First-principles data

ωB97X-D3(BJ) run on gaseous WHCl4, name: tetrachlorohydridotungsten finished: widest Cl–W–H angle = 123 degrees